| Formula | Symmetry | Method | Result |
|---|---|---|---|
| BiNiIn2O6 | R3 | r2SCAN+U | electric field gradient V_zz at Bi 7.60 ×10²¹ V/m²; electric field gradient asymmetry η at the bismuth nucleus 0.00; absolute value of eQV_zz/h at the bismuth nucleus 77.6 MHz; highest nuclear quadrupole resonance frequency of bismuth 12.9 MHz; electric field gradient V_zz at Ni -0.03 ×10²¹ V/m² |
| VPS4 | C2/m | r2SCAN+rVV10 | effective hole mass parallel to a 2.0 m_0; hole effective mass along b 2.3 m_0 |
| orthorhombic MoMnB₂ | Amm2 | DFT-r2SCAN | elastic stiffness C44 190 GPa; elastic stiffness C55 196 GPa; elastic stiffness C66 220 GPa |
| Co3RuSb8 | P2/m | DFT-r2SCAN | Im ε_inter at ħω = 3 eV 29; Im ε_inter at ħω = 5 eV 11 |
| orthorhombic CaPt₅B₂ | Immm | DFT-r2SCAN | Im ε_inter at ħω = 0.5 eV 29; Im ε_inter at ħω = 0.75 eV 29; Im ε_inter at ħω = 1 eV 23; Im ε_inter at ħω = 1.25 eV 23; Im ε_inter at ħω = 1.5 eV 26; Im ε_inter at ħω = 2 eV 27 |
| monoclinic Cu₆Zn₃Sn₃Se₄S₈ | Cm | DFT-r2SCAN | K_0 73 GPa |
| Hf2Ni3Si4 | Cmce | DFT-r2SCAN | DOS(E_F) 0.33 per eV per atom |
| orthorhombic K₅AgO₂Cl₂ | Cmmm | r2SCAN+rVV10 | electric field gradient V_zz at Cl -1.01 ×10²¹ V/m²; electric field gradient asymmetry η at the chlorine nucleus 0.42; absolute value of eQV_zz/h at the chlorine nucleus 1.99 MHz; highest nuclear quadrupole resonance frequency of chlorine 1.02 MHz |
| Nb4AuGeC2 | P-6m2 | DFT-r2SCAN | DOS(E_F) 0.62 per eV per atom |
| tetragonal Sc₃Ni₂Cu | P4/mmm | DFT-r2SCAN | volume-specific absorption cross-section σ_abs/V of a small sphere in H₂O (400–700 nm) 23 μm²/μm³; volume-specific absorption cross-section σ_abs/V of a small sphere in H₂O (700–1350 nm) 8.9 μm²/μm³ |
| tetragonal PdPtCu | I4mm | DFT-r2SCAN | absolute value of eQV_zz/h at the copper nucleus 4.12 MHz; highest nuclear quadrupole resonance frequency of copper 2.06 MHz |
| monoclinic RbKAgF₆ | Cm | DFT-r2SCAN | density-of-states mass of conduction electrons 7.4 m_0; CB effective density of states at 300 K 5.1e+20 cm⁻³; CB1–CB2 separation within the CBM spin channel 0.31 eV; effective mass (holes) 35 m_0; valence band DOS mass 18 m_0; N_v at 300 K 2e+21 cm⁻³ |